Simulation summary

Within r²SCAN, NiV2P3 (space group C2/m) is found to have a ρ × λ (worst axis) of 38.0 ×10⁻¹⁶ Ω m².
Within r²SCAN, AlGaPt2La (space group P4/nmm) is found to have a ρ × λ (worst axis) of 41.9 ×10⁻¹⁶ Ω m².
Within r²SCAN, SrAu2Sn2 (space group P21/m) is found to have a ρ × λ (worst axis) of 25.0 ×10⁻¹⁶ Ω m².
Rh3Ga5 (space group P-1) was studied in r²SCAN, where its ρ × λ (worst axis) equals 59.7 ×10⁻¹⁶ Ω m².
Within r²SCAN, Sc2NiSi (space group P21/m) is found to have a ρ × λ (worst axis) of 192 ×10⁻¹⁶ Ω m².
Sn2La4Si (space group C2/m) was studied in r²SCAN, where its ρ × λ (worst axis) equals 77.8 ×10⁻¹⁶ Ω m² and its current spin polarisation P equals 22 %.
CuPt2B (space group Cmcm) was studied in r²SCAN, where its ρ × λ (worst axis) equals 19.9 ×10⁻¹⁶ Ω m².
Within r²SCAN+rVV10, Bi2Ge3S6 (space group R3m) is found to have a ρ × λ (worst axis) of 450 ×10⁻¹⁶ Ω m².
Within r²SCAN+rVV10, EuKGeS4 (space group P21) is found to have a ρ × λ (worst axis) of 405 ×10⁻¹⁶ Ω m² and a current spin polarisation P of 99 %.
Within r²SCAN, UCoAs2 (space group P4/nmm) is found to have a ρ × λ (worst axis) of 82.7 ×10⁻¹⁶ Ω m² and a current spin polarisation P of -67 %.
Within r²SCAN, RuCoScP2 (space group I-4m2) is found to have a ρ × λ (worst axis) of 17.1 ×10⁻¹⁶ Ω m².
Within r²SCAN, Ir2NbMg (space group P4/mmm) is found to have a ρ × λ (worst axis) of 8.60 ×10⁻¹⁶ Ω m².